monoclinic BiSbF8 in P2_1/m was studied in r2SCAN+rVV10, where its elastic constant C11 equals 46.0 GPa, its elastic constant C12 equals 24.4 GPa, its elastic constant C13 equals 30.0 GPa, its elastic constant C22 equals 57.4 GPa, its elastic constant C23 equals 31.1 GPa and its elastic constant C33 equals 74.0 GPa.
Within r2SCAN+U, monoclinic rubidium sodium plutonium bromide (Rb2NaPuBr6) in P2_1/c is found to have an enthalpy of formation of -1.99 eV per atom.
Ba6Au2NS in P21/c was studied in r2SCAN+rVV10, where its Vzz(N) equals -0.79 ×10²¹ V/m², its asymmetry parameter η of the N EFG tensor equals 0.81, its N quadrupolar coupling magnitude equals 0.391 MHz, its N NQR frequency ν_NQR (highest line) equals 0.373 MHz, its Vzz(S) equals -0.68 ×10²¹ V/m² and its asymmetry parameter η of the S EFG tensor equals 0.62.
Within r2SCAN+U, triclinic HgV2(P2O7)2 in P-1 is found to have a 5d orbital population per Hg atom (occupied states) of 9.8, a normalized first moment of the occupied Hg 5d projected density of states about the VBM of -6.99 eV, a 3d orbital population per V atom (occupied states) of 3.0, a normalized first moment of the occupied V 3d projected density of states about the VBM of -2.47 eV, a 3p orbital population per P atom (occupied states) of 1.1 and a normalized first moment of the occupied P 3p projected density of states about the VBM of -7.17 eV.
Within r2SCAN+rVV10, AuSn2Te in R3m is found to have an average Bader volume per Au atom of 25.9 Å³, an average Bader volume per Sn atom of 22.8 Å³ and an average Bader volume per Te atom of 33.4 Å³.
Within DFT-r2SCAN, orthorhombic cerium scandium tungsten oxide (CeSc2WO8) in Cmmm is found to have a ⟨q_Bader⟩(Ce) of 2.40 e, a ⟨q_Bader⟩(Sc) of 2.15 e, a ⟨q_Bader⟩(W) of 3.18 e and a ⟨q_Bader⟩(O) of -1.23 e.
MgHfZr2N4 in P2/m was studied in DFT-r2SCAN, where its Vzz(Mg) equals -0.11 ×10²¹ V/m², its asymmetry parameter η of the Mg EFG tensor equals 0.43, its Mg quadrupolar coupling magnitude equals 0.529 MHz, its Mg NQR frequency ν_NQR (highest line) equals 0.153 MHz, its Vzz(Hf) equals 2.16 ×10²¹ V/m² and its asymmetry parameter η of the Hf EFG tensor equals 0.54.
Within r2SCAN+U, tetragonal strontium lanthanum copper oxide (Sr2LaCu3O6) in P4/mmm is found to have a La quadrupolar coupling magnitude of 71.7 MHz and a La NQR frequency ν_NQR (highest line) of 15.4 MHz.